Calculated properties

Task: estimate the HSE06 (relaxed in HSE06) + transition-state theory with r²SCAN prefactors result for an O vacancy in amorphous In-Ga-Zn oxide (In:Ga:Zn = 3:1:2) (168-atom sample no. 4) (remark: a learned potential made the glass; not checked against measurements; corrected for the glass's own relaxation).
Answer: log10(D [cm²/s]) (q = +2, T = 100 °C) -24.1, log10(D [cm²/s]) (q = +2, T = 200 °C) -19.1, log10(D [cm²/s]) (q = +2, T = 300 °C) -15.8 and log10(D [cm²/s]) (q = +2, T = 400 °C) -13.6

Task: estimate the LAK on r²SCAN geometries result for an O atom (bonded to 1 In, 2 Ga and 1 Zn; 3.19 Å from the defect) at an O vacancy holding one H (charge +1; as H on metal; the missing O was bonded to 1 Ga and 3 Zn; nearest metals Zn at 1.7 Å, Zn at 1.9 Å, Zn at 2.1 Å, Ga at 2.7 Å and In at 3.5 Å) in amorphous mixed oxide of indium, gallium and zinc in the atomic proportions 1:2:1 (remark: such values missed their lab check; a learned potential made the glass).
Answer: ¹⁷O quadrupole coupling constant (C_Q) 1.42 MHz

Task: estimate the DFT-r2SCAN result for the Σ73 (1 1 12)[1-10] symmetric tilt grain boundary in bcc Ta.
Answer: d$_{min}$(Ta-Ta) 2.60 angstrom

Q: What does ωB97M(2)//PBE0-D3(BJ) give for the gas-phase reaction MoO2HI → MoO2 + HI (remark: not checked against measurements)?
A: The heat of reaction at 298 K (ΔH, negative if exothermic) is 320.9 kJ mol⁻¹.

Task: estimate the RPBE//r²SCAN+rVV10 result for a neutral Sn atom on Si's site in 4H-SiC(11$\bar{2}$0):H surface (simulation cell of area 1.07 nm²) (remark: r2SCAN+rVV10 missed its lab check).
Answer: segregation energy from the fifth atomic layer to the top atomic layer (negative if favourable) -0.81 eV, segregation energy from the fifth atomic layer to the second atomic layer (negative if favourable) -0.22 eV, segregation energy from the fifth atomic layer to the third atomic layer (negative if favourable) -0.06 eV and segregation energy from the fifth atomic layer to the fourth atomic layer (negative if favourable) 0.00 eV

Task: estimate the r²SCAN-D4//ωB97X-D3(BJ) result for dissociative ionization of gaseous HNO into NO + H⁺ + 2 e⁻ by electron impact (remark: not checked against measurements).
Answer: thermodynamic threshold energy at 0 K 15.49 eV

Task: estimate the r²SCAN+rVV10 result for SiH2I2 adsorbed on bare Cu(111) (0.88 nm² cell) (remark: the adsorbed molecule has a nearly broken bond).
Answer: minimum Si(molecule)–Cu(surface) distance 2.38 angstrom, minimum I(molecule)–Cu(surface) distance 2.66 angstrom, percentage elongation of the most stretched Si-I bond of the adsorbate 22 % and net Bader charge of the adsorbed molecule -0.34 e

Task: estimate the DFT-r2SCAN result for an extra Ga atom in organosilicate glass (SiCOH) with two methyl groups to three Si (charge 0, mean over cells' lowest sites) (remark: this method missed its lab check; the glass is a bond-switching model).
Answer: d$_{min}$(Ga–X), X = any neighbouring atom 2.81 angstrom

Task: estimate the BEEF-vdW on rev-vdW-DF2 geometries result for an ordered monolayer of the phosphonic acid C8H19O3P (R-PO(OH)2 → RPO3* + H2, R = octyl) on (110) face of bare tungsten (surface density 4.04 molecules per nm², 2 in each cell) (remark: this kind of calculation missed its lab check; such changes were mostly too negative).
Answer: overlayer-induced change in work function ΔW -1.53 eV

Task: estimate the HSE06 on r²SCAN geometries result for an In atom (bonded to 6 O; to 5 O without the defect; 2.67 Å from the defect) at interstitial H (charge +1; as a hydroxyl; nearest metals In at 2.6 Å, In at 2.7 Å, In at 2.8 Å, In at 2.9 Å and In at 3.0 Å) in amorphous indium-gallium oxide (3:1 In:Ga) (remark: such values missed their lab check, which had only other elements; a learned potential made the glass; includes a lasting rearrangement of the glass).
Answer: C_Q(¹¹⁵In) -195 MHz

Task: estimate the r²SCAN+rVV10 result for the reaction [C6H15O3Si]* + Hf(OtBu)4 → OtBu* + [C6H15O3Si]Hf(OtBu)3* (Hf(OtBu)4 = tetrakis(tert-butoxo)hafnium) at a full inhibitor layer of trimethoxy(propyl)silane (bound by Si(nPr)(OMe)3 → SiC6H15O3* + ½ H2; 1.9 per nm²) on bare Ru(0001) (1.57 nm² cell) (remark: not checked against measurements; a structure isn't fully relaxed; from a constrained structure, not a true saddle).
Answer: ΔE‡ relative to the separated reactants 2.19 eV and activation barrier from the adsorbed state 3.20 eV

Task: estimate the rev-vdW-DF2//r²SCAN+rVV10 result for SiH$_2$I$_2$/a-InGaZnO$_4$ with 6.9 surface OH groups per nm² (coverage 0.86 per nm², reacted: split into SiH2 (on O), I (on Zn) and I (on In), 2 I-Si bonds opened) (remark: not checked against measurements; one small patch, and a learned potential made the glass; the surface is metastable, as it has a lower form; other products may be lower).
Answer: reactive chemisorption energy, gas-phase reference (negative = exothermic) -3.33 eV